DFT results

rutile SnO2 in P42/mnm, Nb on Sn's site, charge +1, no free-carrier scattering, 1e20 defects/cm³ by r2SCAN + T-matrix and Boltzmann transport (remark: this method missed its lab check on dopants that give free carriers; the defect's scattering is probably a little low; the change in the bonds probably reaches beyond the atoms calculated) => κL (⊥ c, 300 K) 35.8 W m-1 K-1, κph(300 K) along c 51.6 W m-1 K-1
amorphous InGaZnO4 (cooled at 3 K/ps), nearest metal to an H on metal at an O vacancy holding one H (charge +1) by r2SCAN meta-GGA (remark: such values missed their lab check; a learned potential made the glass; some sites include a lasting rearrangement of the glass) => site-averaged magnitude of the ⁶⁷Zn NMR quadrupolar coupling C_Q (7 such Zn sites) 22.2 MHz, min abs(C_Q) of ⁶⁷Zn over 7 sites where the atom is Zn 9.8 MHz, maximum magnitude of the ⁶⁷Zn quadrupolar coupling constant C_Q over 7 sites where that atom is Zn 29.7 MHz, 1σ variation over 7 Zn sites in the unsigned ⁶⁷Zn NMR quadrupolar coupling C_Q 6.9 MHz
C54 TiSi2, B_i migration, path: the lowest for long-range travel along one line by r2SCAN meta-GGA (remark: not checked against measurements) => lowest eigenvalue of the saddle-point elastic dipole tensor relative to the orientation-averaged ground state (positive for lattice expansion) -0.8 eV, intermediate principal value of the saddle-point elastic dipole tensor relative to the orientation-averaged ground state (positive = expansive) 4.7 eV, largest principal value of the saddle-point elastic dipole tensor relative to the orientationally averaged ground-state dipole tensor (positive for lattice expansion) 8.5 eV
surface-bound Si2H6 on silicon-terminated NiSi2(111) by detailed balance with unit sticking on optB88-vdW//rev-vdW-DF2 (remark: the same calculation in rev-vdW-DF2 missed its lab check on binding energies) => log10 of the desorption rate constant in s⁻¹ at 200 °C 11.0, log10 of the desorption rate constant in s⁻¹ at 300 °C 11.6, log10 of the desorption rate constant in s⁻¹ at 400 °C 12.0
O-vacancy complex with 2 N in place of 2 neighboring O, near the interface between amorphous HfO2 and the amorphous In3GaZn2O8 beneath it, a-HfO2 side of interface 1, d = 0.1 Å by TASK (remark: one site in one model; a metastable level in HSE06; the glass itself may hold the carrier; a nearby site is lower; a lower state of another sort isn't counted; the defect moves or rebonds away from this site; includes a wider rearrangement of the stack; the same calculation in HSE06 missed its lab check) => trap energy ET − EV for the +2/+1 transition, with respect to the a-In3GaZn2O8 valence band 0.53 eV
zinc-blende Si0.5Ge0.5, pair made of an interstitial H atom and an interstitial O atom, an ordered alloy, charge +1, atom: Si with 1 O at 1.73 Å and 3 Ge at 2.37 to 2.39 Å, 1.7 Å from the defect by r2SCAN ΔSCF (remark: such values missed their lab check; one k-point can split like atoms by about 0.3 eV; the frozen core may make Si's shifts 10 to 20% too large) => Si 2p BE shift vs. pristine crystal 1.12 eV, initial-state Si 2p binding-energy shift with respect to the pristine crystal 0.90 eV, core-hole screening component of the silicon 2p XPS chemical shift vs. the defect-free crystal 0.22 eV
amorphous multicomponent oxide with In, Ga and Zn cations in a mole ratio of 5:1:3, Zn atom (neighbours O at 1.98, 1.99 and 1.99 Å; H at 1.63 Å; nearest metal Zn at 2.86 Å; 1.63 Å from the defect) at interstitial H (charge -1; as H on metal; nearest metals Zn at 1.6 Å, Zn at 1.7 Å, Zn at 2.9 Å, In at 2.9 Å and Ga at 3.0 Å) by HSE06 on r2SCAN geometries (remark: such values missed their lab check; a learned potential made the glass; usually not the lowest form at this charge) => C_Q(⁶⁷Zn) -8.6 MHz, quadrupolar asymmetry parameter ηQ 0.26
gas-phase dissociation Rh(EtCp)(C2H4)2⁺ → Rh(C2H4)2⁺ + EtCp by ωB97M-V//ωB97X-D3(BJ) (remark: not checked against measurements; a ground state's spin is unsure) => D(0 K) 3.67 eV
clean Mo(110) surface, reaction MoCl5 → MoCl4* + Cl* at a full inhibitor layer of acetic acid (bound by AcOH → C2H3O* + O* + ½ H2; 3.9 per nm²), 1.54 nm² supercell by optB88-vdW//r2SCAN+rVV10 (remark: not checked against measurements) => energy of the adsorbed products relative to the separated reactants -2.85 eV
3C-SiC in F-43m, Sc dopant on a Si site, -1 charge state, 1 × 10²⁰ defects per cm³, excluding phonon scattering by free carriers by PBEsol (partly with r2SCAN force constants) + T-matrix and Boltzmann transport (remark: the same calculation in r2SCAN missed its lab check on dopants that give free carriers; the defect's scattering is probably a little low; may not be converged in the phonon mesh; from a small supercell, whose images affect the defect strongly) => loss of lattice thermal conductivity (LTC) at 300 K 51 %, extra thermal resistivity at T = 300 K 2.2 m K/kW
Rh2Si in Pnma, site-exchange disorder, long-range atomic order 0.74, ordered limit 1, random limit 0 by DFT (PBEsol) (remark: the perfect host distorts too) => RMS atomic displacement from lattice sites 0.33 Å, largest principal strain against the perfect crystal at equal volume (in any cell, uncertain by up to 2 points) 2.5 %
Ti2N in P42/mnm, vacancy-mediated migration of Au, Ti sublattice, paired with V_Ti, rich limits at the elemental references or the onset of spontaneous vacancy formation, other compounds not considered by optB86b-vdW on r2SCAN geometries (remark: the same calculation in r2SCAN missed its lab check; diffusion in real samples may be far faster) => Ti-rich activation energy for diffusion via equilibrium vacancies 4.74 eV, N-rich activation energy for diffusion via equilibrium vacancies 2.57 eV
c-Si, interstitial N atom, spin magnetic moments of 1 and 0 μB in charge states 0 and -1, respectively, metastable in charge state 0 by r2SCAN meta-GGA (remark: other motions may carry the capture; such barriers missed their lab check, and real ones can be far lower) => Marcus barrier for conduction-band electron capture by the 0 charge state 0.67 eV
α-cristobalite SiO2(101) with 4.9 ≡Si-OH per nm² (one OH per surface Si bearing it), etch step (*CH2)(*O)2SiF + H(g) → (*O)2SiF• + *CH3 (H• breaking the Si-C back bond, from the C side; CH2 in place of one of the site's O neighbours), 1.63 nm² surface cell by transition-state theory on ωB97M-V//r2SCAN+rVV10 with a CCSD(T) cluster correction (remark: this method missed its lab check on barriers; semilocal DFT tends to lower or remove radicals' barriers) => log10(rate/s⁻¹) per free site, from the gas at 1 Torr and 25 °C -21.5, log10(rate/s⁻¹) per free site, from the gas at 1 Torr and 250 °C -10.1, log10(rate/s⁻¹) per free site, from the gas at 1 Torr and 600 °C -4.1
second intermediate (INT2) in Si-N bond cleavage by NH2O⁻(aq) in silicon nitride represented by the cluster Si(NH2)2(OH)-NHSiH3, 3 further explicit waters, etchant at 1 mol/L, associative path; at this point: adduct by ωB97M-V/SMD//B3LYP-D4 => Si-N WBO (bond to leaving group) 0.31, IAO-derived charge of the silicon center 1.76 e, IAO atomic charge on the departing N atom -0.96 e
alpha-Al2O3, pair made of a C dopant on an Al site and a N dopant on an O site, charge +1, spin 1/2, about C1 symmetry, nucleus: Al with 5 O at 1.76 to 2.06 Å and 1 N at 2.13 Å, 2.13 Å from the atom with the most spin by DD-PBE0 on HSE06 geometries (remark: this charge is never the stable one; the isotropic part lacks core polarization) => a_iso(²⁷Al) -11.1 MHz, b(²⁷Al) = (A∥ − A_iso)/2 0.58 MHz